Calculated properties

A 2D sheet of germanium monophosphide [R-3m, no. 166] (thickness 1 layer) was studied in HSE06+D3(BJ) (remark: doubtful: it includes the strain energy of another functional's geometry), where its formation energy from the elements equals 0.1 eV per atom.
Within r²SCAN+D3(BJ)-ATM, a (001)-oriented surface of KCuS [Pnma, no. 62] (thickness t = 12.4 Å) is found to have an E_vac − E_VBM of 3.9 eV.
Within LDA, the neutral point defect Si_i in SnSi5Ge6 [P2, no. 3] (24-atom host supercell) is found to have a largest on-site spin moment of 0.000 μB.
Ta3AsP2 [P-6m2] was studied in MACE-MPA-0 (machine-learned potential), where its formation energy from the elements equals -0.7 eV per atom.
Fe4Al3B2 [P4/mmm, no. 123] was studied in r2SCAN, where its lattice constant a equals 8.011 angstrom and its cell parameter along the c axis equals 2.770 angstrom.
A 2D sheet of manganese gallium sulfide [R3m, no. 160] (thickness 1 layer) was studied in LDA, where its total magnetic moment per atom equals 0.6 μB/atom.
Within rMS-RPBEl, the neutral point defect V_S in ZrAsS [C2/m, no. 12] (30-atom host supercell) is found to have an electronic DOS in a window of about ±0.4 eV centered on the Fermi energy of 0.219 states/eV per atom.
Within optB88-vdW, a neutral Hf-on-Te antisite (site 3 of 3) in HfSeTe [Cm] (27-atom cell, from the pure elements) (remark: doubtful: it includes the strain energy of another functional's geometry) is found to have an E_f of 3.7 eV.
Within HSE06, Nb2Ru3Al [P4/mmm, no. 123] (remark: doubtful: it includes the strain energy of another functional's geometry) is found to have a formation energy from the elements of -0.6 eV per atom.
Within r2SCAN, a 2D sheet of InSiTe3 is found to have a lattice constant a of 7.118 angstrom and a thickness t measured between outermost atomic centres of 3.780 angstrom.
A neutral S vacancy in ScAsS [P4/nmm] (48-atom cell, from the pure elements) was studied in SevenNet-0 (machine-learned potential), where its E_f equals 2.1 eV.
Within r2SCAN, the point defect Zn_Si (5-fold site) in Ba2Au4AgSi3 [C222, no. 21] (sublattice concentration 1/9) is found to have an energy of substitution of -0.3 eV.
Within HISS, a (010)-oriented surface of LiFeAl2O6 [C2/m, no. 12] (thickness t = 4.2 Å) (remark: not the ground state) is found to have a total magnetic moment per atom of 0.3 μB/atom.
A (100) film of SrPdAl3 (about 13 Å thick) was studied in WC, where its work function equals 3.4 eV.
A (100)-oriented surface of ordered Cs0.5Rb0.5BiS2 [C2, no. 5] (thickness t = 19.6 Å) was studied in LDA, where its electron affinity (EA) equals 3.3 eV.
Within r2SCAN, the neutral point defect Mo_Zr (site 1 of 3) in Zr3TiMoC5 [Cm, no. 8] (30-atom host supercell) is found to have an electronic DOS in a window of about ±0.4 eV centered on the Fermi energy of 0.263 states/eV per atom.